Calculated properties

Crystal & Space group & System & Theory & Remark & Result \\
\hline
Ti$_{12}$Ir$_2$PtSi & Fm$\bar{3}$, No. 202 & - & r²SCAN & - & site magnetic moment (max.) 0.27 μ_B; magnetic polarization J 0.00 T; absolute DOS spin polarization at E$_F$ 0.00 %; magnetic energy difference ΔE = E$_{other}$ − E$_{FM}$ (lowest-energy other order) -6 meV per magnetic atom \\
Rb$_4$Hf$_4$Ge$_3$O$_{16}$ & P1, No. 1 & ($\bar{1}$ 1 1) surface plane & r²SCAN & - & surface energy σ 0.72 J/m² \\
Nb$_3$TeBr$_4$Cl$_3$ & P3m1, No. 156 & - & r2SCAN+rVV10 & - & rigidity modulus 15 GPa; E-modulus 37 GPa \\
CaYTe$_2$ & P4/mmm, No. 123 & - & r²SCAN & - & crystallographic density D$_x$ 5.24 g cm⁻³; energy relative to the most stable decomposition products 35 meV per atom; cohesive energy 4.39 eV/atom; DOS at E$_F$ 0.34 per eV per atom \\
rhombohedral BiFeO3 & R3c & - & r2SCAN+U, with HSE06's ε∞ & - & max. k_t² 34.3 %; largest g$_{33}$ over all crystal orientations 108.9 mV m/N; maximum piezoelectric energy-harvesting FOM (e$_{31}$,f)²/(ε_0ε_r) 44.7 GPa; maximum thickness-shear mode (TSM) coupling k² 52.1 % \\
α-MoO$_3$ & Pnma, No. 62 & (0 1 0) surface plane & r²SCAN & - & surface energy σ 0.07 J/m² \\
Pb$_4$MgSeS$_4$ & I4/m, No. 87 & - & r²SCAN & - & volume per atom 25.6 Å³/atom \\
cubic Hf$_3$N$_4$ & - & temperature: 300, carriers: electrons, doping: 19 & r²SCAN & - & best-to-worst-axis S²σ ratio at 300 K from AMSET, at the electron concentration that maximizes the best-axis S²σ 1.0; ZT at optimal n-type doping (T = 300 K, assumed κ$_L$) 0.43; conduction-band deformation potential 1.2 eV; electronic relative permittivity ε$_{el}$ provided to AMSET 10.1; static dielectric constant used in AMSET 40.1 \\
GeSb$_4$Se$_4$ & P$\bar{3}$m1, No. 164 & - & r2SCAN+rVV10 & without spin-orbit coupling & calculated E$_g$ 0.00 eV \\
BeAlAsPo & Pmm2, No. 25 & temperature: 300 & Boltzmann equation in PET-MAD, on a structure that the potential relaxed and DFT didn't & - & direction-averaged lattice thermal conductivity at 300 K from the phonon BTE with a machine-learning interatomic potential 42.01 W m⁻¹ K⁻¹; κ$_L$ along the highest-κ$_L$ direction (BTE, MLIP, 300 K) 52.27 W m⁻¹ K⁻¹; κ$_L$ along the lowest-κ direction at 300 K (MLIP, BTE) 32.54 W m⁻¹ K⁻¹; MLIP-based Boltzmann-transport lattice thermal conductivity anisotropy (highest/lowest direction) at 300 K 1.61; average lattice thermal conductivity without isotope scattering at 300 K from the Boltzmann transport equation with a machine-learned interatomic potential 42.01 W m⁻¹ K⁻¹; mode-averaged relative phonon linewidth ⟨Γ/ω⟩ (MLFF + BTE, 300 K) 0.40 % \\
Li$_5$RhN$_4$ & P4/m, No. 83 & - & GGA-PBEsol & - & logarithmic average phonon frequency ω$_{log}$ 19.1 meV; intrinsic London penetration depth 63 nm; ξ$_0$ (clean limit) 111 nm; relative spread of the superconducting gap Δ$_k$ across the Fermi surface 105 %; λ × mean-squared phonon energy 826 meV² \\
ordered Zr$_4$B$_6$Se$_{0.5}$S$_{0.5}$ & P$\bar{6}$m2, No. 187 & - & r²SCAN & - & electrical resistivity at 300 K 10.0 uOhm cm \\
CaO$_2$ & Cmce, No. 64 & - & rev-vdW-DF2 & - & volume per atom 12.6 Å³/atom \\
Ti$_2$ReC$_3$ & P6$_3$/mmc, No. 194 & - & r²SCAN & - & volume per atom 10.0 Å³/atom \\
Li2NbN2 & P-3m1 & - & r2SCAN+D4 & - & crystallographic density D$_x$ 4.87 g cm⁻³; energy relative to the most stable decomposition products 104 meV per atom; DOS at E$_F$ 0.30 per eV per atom \\
Nb$_2$NiTe$_6$ & C2/m, No. 12 & spin-orbit: if heavy & Eliashberg theory (on r2SCAN's linear response, with PBEsol's spin-orbit correction) & - & superconducting transition temperature from isotropic Eliashberg theory 1.0 K; superconducting transition temperature from anisotropic Eliashberg theory in r2SCAN, including any correction for spin-orbit coupling 1.5 K; λ 0.54; logarithmic average phonon frequency ω$_{log}$ in r2SCAN, including any spin-orbit correction 10.2 meV; γ (r2SCAN, with SOC correction if any) 12.71 mJ/(mol K²); clean-limit λ$_L$ (r2SCAN, SOC-corrected where applicable) 115 nm \\